Simulation summary

- NH2/NH-terminated β-Si3N4(0001) with 6.0 NH2 nm⁻² and 6.0 NH nm⁻², N atom (in a molecule with no bond to the surface; bonded to 2 C and Ta; one of 3 alike) of intact adsorbed Ta(NtBu)(NEt2)3, θ = 0.67 nm⁻²: PBEsol ΔSCF on r²SCAN+rVV10 geometries (remark: its lab check passed, but had no case like this) N 1s BE (vs. E_vac of the adsorbate-free surface, one-point calibration to experiment) 402.18 eV, E_B(N 1s) − E_B(substrate N 1s) 1.63 eV